Computed values

Crystal, Symmetry, Functional, Result
tetragonal CuHfSi2, P4/nmm, PBEsol+SOC, "plasma frequency along the a axis 4.7 eV; ħω_p,c 3.7 eV"
tetragonal Au2SrSi2, I4/mmm, PBEsol+SOC, "plasma frequency along the a axis 5.3 eV; ħω_p,c 5.8 eV"
hexagonal In3AgPd2Y3, P-62m, r²SCAN, unscreened plasma energy ħω_pl 3.6 eV; rms Fermi velocity 0.45 ×10⁶ m/s; Fermi-level density of states g(E_F) summed over spin 0.56 per eV per atom; Eliashberg coupling constant λ 0.38; λ_tr 0.44; phonon energy ħω where cumulative λ_tr(ω) reaches λ_tr/2 12 meV
orthorhombic GaNb3C, Cmcm, r²SCAN, unscreened plasma energy ħω_pl 3.3 eV; rms Fermi velocity 0.37 ×10⁶ m/s; Fermi-level density of states g(E_F) summed over spin 0.46 per eV per atom; Eliashberg coupling constant λ 0.51; λ_tr 0.52; phonon energy ħω where cumulative λ_tr(ω) reaches λ_tr/2 21 meV
rhombohedral Ni3MgSi6, R-3m, r²SCAN, "plasma frequency along the a axis 5.6 eV; ħω_p,c 4.6 eV"
hexagonal ordered Mg2IrGe0.5Si0.5, P-6m2, PBEsol+SOC, unscreened plasma energy ħω_pl 4.8 eV; rms Fermi velocity 0.76 ×10⁶ m/s; electron–phonon coupling-weighted log-average phonon energy ħω_log 17 meV; coupling-weighted RMS phonon energy 24 meV; Eliashberg function moment 2∫ω α²F(ω) dω 150 meV²; energy below which phonons contribute 50% of the EPC constant λ 15 meV
orthorhombic Al4NiEr, Cmcm, r²SCAN, unscreened plasma energy ħω_pl 4.5 eV; rms Fermi velocity 0.60 ×10⁶ m/s; Fermi-level density of states g(E_F) summed over spin 0.36 per eV per atom; Eliashberg coupling constant λ 0.34; λ_tr 0.35; phonon energy ħω where cumulative λ_tr(ω) reaches λ_tr/2 22 meV
cubic Laves phase W2Hf, -, PBEsol+SOC, unscreened plasma energy ħω_pl 4.7 eV; rms Fermi velocity 0.60 ×10⁶ m/s; Fermi-level density of states g(E_F) summed over spin 0.42 per eV per atom; Eliashberg coupling constant λ 0.20; λ_tr 0.20; phonon energy ħω where cumulative λ_tr(ω) reaches λ_tr/2 18 meV
tetragonal Au3IrLa2Ge4, P4mm, r²SCAN, "plasma frequency along the a axis 4.8 eV; ħω_p,c 3.5 eV"
hexagonal Ga3Pd2La, P6/mmm, r²SCAN, "plasma frequency along the a axis 6.0 eV; ħω_p,c 5.0 eV"
cubic ordered W0.25Mo0.75, Fm-3m, r²SCAN, unscreened plasma energy ħω_pl 7.5 eV; rms Fermi velocity 0.83 ×10⁶ m/s; Fermi-level density of states g(E_F) summed over spin 0.50 per eV per atom; Eliashberg coupling constant λ 0.36; λ_tr 0.34; phonon energy ħω where cumulative λ_tr(ω) reaches λ_tr/2 23 meV
hexagonal GaMg2, P-62c, r²SCAN, "plasma frequency along the a axis 3.8 eV; ħω_p,c 5.0 eV"